Computed values

rhombohedral ordered Mg0.5Cd0.5GeO3 in R3 was studied in LDA, where its energy of formation equals -2.12 eV per atom.